Calculations on cubic Zr$_{31}$VN$_{32}$ in Pm-3m, #221 with r2SCAN yield an E$_f$ of -1.91 eV atom⁻¹.

With HSE06, we obtain for anti-Ruddlesden-Popper Ca$_4$P$_2$O a hole Fermi surface complexity factor (HSE06) of 1.2, a HSE06 hole effective mass along the lightest direction of 0.60 m₀, a HSE06-calculated hole mass m$_h$ along the highest-mass direction of 1.10 m₀, a minimum vertical separation between the two highest valence bands near the VBM (HSE06) of 0.01 eV, an assured p-type complexity factor at the HSE06 level of 1.2 and an assured DOS mass m$_d$* for holes from HSE06 of 0.98 m₀.

Calculations on the (105) surface of Ir5ZnGa4 in P4/mmm with r2SCAN yield a surface energy of 1.61 J m⁻².

Calculations on tetragonal Ca$_4$As$_2$S(100) surface in I-42d, #122 with HSE06, as a correction to r²SCAN+rVV10 yield an ionization energy of the lowest-energy surface (HSE06) of 3.77 eV and an E$_{vac}$ − E$_C$ (HSE06) of 1.38 eV.

With r2SCAN, we obtain for an isolated Sr solute atom in tetragonal YZrRu$_2$ in P4/mmm, #123 a solution energy of Sr of 2.03 eV, a dissolution energy of strontium at saturation of 2.03 eV and a change in crystal volume on incorporating a single strontium impurity of 4.1 Å³.

With r2SCAN, we obtain for monoclinic Gd$_2$Si$_4$CN$_6$(010) surface in P2$_1$/c, #14 a VBM depth below vacuum of 3.55 eV.

Calculations on ScSi2 in I41/amd with r2SCAN yield a ρ of 3.25 g/cc, an energy above the convex hull of competing phases of 193 meV per atom, a cohesive energy of 4.84 eV atom⁻¹ and a density of states at the Fermi level of 0.33 per eV per atom.

Calculations on cubic CoAl$_2$(110) surface in Fm-3m, #225 (NSP calculation) with r2SCAN yield a surface energy of 1.68 J m⁻².